| crystal | space group | case | measured | functional | surface energy per unit area [J/m²] |
|---|---|---|---|---|---|
| α-Zr | #194 | (10-10)-oriented surface, 11.0 Å thin film | Zr (α (hcp), P63/mmc): mean surface energy = 1.9 J/m² | MEAM (force field) | 2.16 |